{"compound": "H adlayer on the Al-terminated NiAl(100) surface", "system": "1.0 nm² of surface per periodic cell", "method": "rev-vdW-DF2", "remark": "not checked against measurements", "mean formation energy per adsorbate (14.1 per nm², against H2(g)) [eV]": -0.24, "mean formation energy per adsorbate (16.1 per nm², against H2(g)) [eV]": -0.21, "mean formation energy per adsorbate (20.1 per nm², against H2(g)) [eV]": -0.14, "mean formation energy per adsorbate (23.1 per nm², against H2(g)) [eV]": -0.08}
{"compound": "CH-covered Ru(10-11)", "system": "0.93 nm² of surface per periodic cell", "method": "RPBE//rev-vdW-DF2", "mean formation energy per adsorbate (1.1 per nm², against CH4(g) and H2(g)) [eV]": 0.40, "mean formation energy per adsorbate (4.3 per nm², against CH4(g) and H2(g)) [eV]": 0.53, "mean formation energy per adsorbate (7.6 per nm², against CH4(g) and H2(g)) [eV]": 0.76, "mean formation energy per adsorbate (9.7 per nm², against CH4(g) and H2(g)) [eV]": 0.87, "mean formation energy per adsorbate (11.9 per nm², against CH4(g) and H2(g)) [eV]": 1.02, "mean formation energy per adsorbate (15.1 per nm², against CH4(g) and H2(g)) [eV]": 1.29}
{"compound": "adlayer of Me-amd on Sc/Si-terminated ScSi(010) (axes c < a < b)", "system": "1.6 nm² cell, Me-amd: N,N'-dimethylacetamidinate", "method": "rev-vdW-DF2", "remark": "not checked against measurements; a forced packing, past saturation", "mean formation energy per adsorbate (4.4 per nm², against CH4(g), NH3(g) and H2(g)) [eV]": 2.93}
{"compound": "Cp-covered Mo(110)", "system": "1.12 nm² of surface per periodic cell", "method": "optB88-vdW//rev-vdW-DF2", "remark": "not checked against measurements; at best metastable in rev-vdW-DF2; a forced packing, past saturation", "mean formation energy per adsorbate (4.5 per nm², against CH4(g) and H2(g)) [eV]": 4.69}